| Compound | Space group | Case | Functional | Theoretical band gap [eV] |
|---|---|---|---|---|
| Sc3AlC | P63/mmc | - | HSE12 | 0.00 |
| Al2NP | P3m1 | under 1.5 GPa | DFT-HSE06 | 0.26 |
| Zn5S4Te | R3m | under 3 GPa | WC | 0.29 |
| DyTi2Co2 | I4/mmm | - | LDA (VWN) | 0.00 |
| InVSe2 | P-6m2 | under +1.5% shear between [0001] and [1-100] | WC | 0.00 |
| AgF2H | P63/mmc | - | rSCAN | 2.02 |
| W3VCN | Imm2 | +3% biaxial strain in the (010) plane, other dimensions held | optB86b-vdW | 0.00 |
| Zn2SnO4 | I-42d | - | DFT-r2SCAN | 1.53 |
| Hf2ZrSe5Te | Cm | - | rev-vdW-DF2 | 0.00 |
| Zr4Rh4Bi3Sb | P-43m | - | DFT (LDA) | 1.14 |
| FePd2Pt | Fmmm | - | DFT-HSE06 | 0.00 |
| Y2Au3Zn | R-3m | - | DFT-HSE06 | 0.00 |
| Rb2NiO2 | I4/mmm | - | DFT-HSE06 | 3.79 |
| In2CdF4 | I4/mmm | +3.6% biaxial strain in the (001) plane, other dimensions held | PBEsol0 | 2.48 |
| Ti2TaMoNb2C6 | C2 | ε_biax = -1.5% in the (001) plane, all other strains zero | MN15-L | 0.00 |
| Mo2SiP | Pmn21 | - | r2SCAN+SOC | 0.00 |